Calculated properties

GaN (gallium nitride), arsenic atom occupying a nitrogen lattice site adjacent to an indium atom occupying a gallium lattice site (AsN–InGa)
functional: r2SCAN meta-GGA
ε(0/+1) − Ev: 0.12 eV

Ca2MgWO6 (space group P21/c), W vacancy
functional: HSE06 hybrid DFT
remark: further charges may be stable
ε(−2/0) − Ev: 2.56 eV
Ec − ε(−2/0): 2.29 eV
ε(−4/−2) − Ev: 3.29 eV
Ec − ε(−4/−2): 1.56 eV
ε(−6/−4) − Ev: 3.72 eV
Ec − ε(−6/−4): 1.13 eV

YScO3 (yttrium scandate) (space group Ibca, orthorhombic), native oxygen interstitial (O_i)
functional: r²SCAN with HSE06 band edges
remark: further charges may be stable
ε(−2/0) − Ev: 2.11 eV
Ec − ε(−2/0): 3.50 eV

CuSbS3 (space group R-3, rhombohedral), native copper interstitial (Cu_i)
functional: r²SCAN+rVV10 with HSE06 band edges
remark: further charges may be stable
ε(−1/+1) − Ev: 0.82 eV
Ec − ε(−1/+1): 0.05 eV